Simulation summary

compound & space group & case & method & remark & result \\
\hline
zinc blende indium monoarsenide & F-43m & Sn_In defect, q = +1 & DFT (PBEsol) & the host's gap nearly or wholly closes in this functional & Sn–As bond-stretching stiffness for each of the 4 As atoms closest to Sn 5.3 eV/Å² \\
amorphous In-Zn oxide (In:Zn = 2:1) & - & Zn atom (neighbours O at 1.91, 1.92 and 2.02 Å; H at 1.74 Å; nearest metal In at 3.12 Å; 1.74 Å from the defect) at an O vacancy holding one H (charge -1; as H on metal; the missing O was bonded to 3 In and 1 Zn; nearest metals Zn at 1.8 Å, In at 1.8 Å, In at 2.2 Å, Zn at 2.9 Å and In at 3.2 Å) & r²SCAN ΔSCF & not checked against measurements; a learned potential made the glass; it may ionize in a larger cell; metals trap two of the electrons, and in HSE06 such forms are almost never as stable as charge +1; without the cell's charged background, about 0.2 eV higher per unit of positive charge & ΔBE(Zn 2p) relative to the Zn mean in the defect-free film 0.26 eV \\
bare Ru(0001) surface & - & reaction [C6H17N2Si]* + RuCp2 → C5H5* + [C6H17N2Si]Ru(C5H5)* (RuCp2 = bis(cyclopentadienyl)ruthenium) at a full inhibitor layer of bis(dimethylamino)dimethylsilane (bound by SiMe2(NMe2)2 → SiC6H17N2* + ½ H2; 1.9 per nm²), less one molecule per cell,, slab cell with a surface area of 1.57 nm² & rev-vdW-DF2//r²SCAN+rVV10 & not checked against measurements; from a constrained structure, not a true saddle & E_TS relative to the separated reactants 0.67 eV; surface reaction barrier starting from the adsorbed state 1.58 eV \\
decomposition of adsorbed CHCHCH to adsorbed C₂H₂ and adsorbed CH on the Mo(110) surface & - & - & rev-vdW-DF2 & - & length of the breaking C-C bond at the TS 1.84 Å; transition-state imaginary-mode wavenumber with immobile slab atoms, sign dropped 352 cm^-1; Bader charge on the adsorbate in the transition state (net) -1.72 e; ZPE(TS) − ZPE(reactant state) -0.02 eV \\
pristine Ir(111) & - & surface Ir atom (bonded to 9 Ir, and to N of the adsorbate; 0.1 Å above the adsorbate-free surface's top heavy atom; one of 3 alike) beside intact adsorbed NO, surface coverage 0.98 nm⁻² & r²SCAN ΔSCF on r²SCAN+rVV10 geometries & - & Ir 4f7/2 binding energy (referenced to the Fermi level, calibrated to one measured line) 60.52 eV; Ir 4f7/2 chemical shift referenced to the substrate's own Ir 4f7/2 line -0.29 eV; ΔBE_initial(Ir 4f7/2) vs. substrate peak -0.33 eV; ΔBE_final(Ir 4f7/2) vs. substrate peak 0.04 eV \\
Sb-substituted R3m InGaZnO₄ (Zn-site fraction 6.25%, dopant density 7.7×10²⁰ cm⁻³) & - & periodically doped crystal, Ga and Zn segregated by layer, neutral dopants in a C_s configuration, cell held at the pristine r2SCAN size and shape, no spin-orbit interaction & r2SCAN meta-GGA & not checked against measurements & theoretical mean energy of the Sb s level in the gap (above the valence band edge) 1.29 eV; theoretical bottom of the Sb s level in the gap (above the valence band edge) 1.23 eV; theoretical top of the Sb s level in the gap (above the valence band edge) 1.33 eV; filling of the Sb s level in the gap 100 %; share on Sb of the Sb s level in the gap 28 % \\
amorphous HfO₂ surface model (OH coverage = 6.7 nm⁻²) & - & band of the O-H stretch of OH bonded to two Hf (the 2nd highest in wavenumber of 3 such; 2 modes per cell), A_cell = 1.2 nm² & DFT (PBEsol) & not checked against measurements; one small patch, and a learned potential made the glass; rough, from few k-points & in-plane IR intensity per cell (x + y) 54 km/mol \\
freestanding Hf₀.₅Zr₀.₅O₂ membrane with (011) faces and 8 cation layers, derived from the monoclinic P21/c polymorph & - & Hf/Zr in alternate layers, double-sided adsorption, 5 H₂O per side, cell area 38 Å² & r²SCAN+rVV10 & this method missed its lab check & surface formation energy (mean of both faces, relative to the crystal and free H2O at 0 K) -0.84 J/m^2; E_ads per H₂O on the clean slab (negative if exothermic) -1.282 eV \\
gallium mononitride (GaN) & P6₃mc & ordered substitutional alloy with Al occupying 1/4 of the Ga sites, wurtzite, charge-neutral Ga₃AlN₄ supercell, space group P3m1, Al occupying entire (0001) planes, uniaxial tension along [0001], other stress components relaxed & RPBE & not checked against measurements; earlier instabilities weren't tested & tensile σ_ideal (first true-stress peak) 28.1 GPa; critical engineering strain ε_c at peak tensile stress 12.5 %; ideal tensile strength change (σ_alloy − σ_host)/σ_host 7.6 % \\
melt-quenched amorphous InGaZnO₄ (quench rate 3 K/ps) & - & Zn atom (neighbours O at 1.97, 2.01, 2.05 and 2.06 Å; nearest metal Zn at 2.79 Å; 4.61 Å from the defect) at an O vacancy (charge +1; the missing O was bonded to 1 Ga and 3 Zn; nearest metals Ga at 1.9 Å, Zn at 2.1 Å, Zn at 2.8 Å, Zn at 3.1 Å and Ga at 3.3 Å) & LAK on r²SCAN geometries & a learned potential made the glass; it may ionize in a larger cell; this form is never the stable one in HSE06 & site-projected s spin magnetisation (PAW sphere) 0.003 electrons; l = 1 projected spin population in the atom's PAW augmentation sphere 0.002 electrons; d component of the site-projected spin magnetisation (PAW sphere) 0.002 electrons \\
reaction TiN* → Ti* + N* on N/Ti-terminated TiN(100) & - & - & optB88-vdW//rev-vdW-DF2 & the same calculation in rev-vdW-DF2 missed its lab check & activation energy from the adsorbed reactant 3.16 eV \\
beta-trisilicon tetranitride & - & Pt_Si defect, charge +1, spin 1/2, about Cs symmetry, nucleus: Si with 4 N at 1.72 to 1.73 Å, 3.15 Å from the atom with the most spin, mean of 2 alike & HSE06 hybrid DFT & - & atomic spin population (Voronoi partitioning) 0.007 electrons; l = 0 projected spin population in the atom's PAW sphere 0.001 electrons; local p-channel spin population (PAW-sphere projection) 0.002 electrons; N_d↑ − N_d↓ in the atom's PAW sphere 0.004 electrons \\